DFT results

r²SCAN+rVV10//rev-vdW-DF2 predicts that Al/Sc-terminated Al3Sc(111) with adsorbed CH3CCH (remark: the same calculation in rev-vdW-DF2 missed its lab check on binding energies) has a harmonic ΔG_ads at 200 °C, 10 Pa of -1.09 eV, a harmonic ΔG_ads at 300 °C, 10 Pa of -0.83 eV and a harmonic ΔG_ads at 400 °C, 10 Pa of -0.57 eV.
HSE06 predicts that a nearest-neighbor Al(Si)–S(Si) pair in silicon (charge 0, spin 1/2, about Cs symmetry, nucleus: Al with 3 Si at 2.41 to 2.42 Å and 1 S at 2.43 Å, part of the defect, 4.07 Å from the atom with the most spin) has a quadrupole coupling constant CQ(²⁷Al) of 18.3 MHz, an EFG asymmetry parameter η of 0.06, a Voronoi atomic spin population ρ of 0.014 electrons and a spin-up minus spin-down p occupation in the atom's PAW sphere of 0.002 electrons.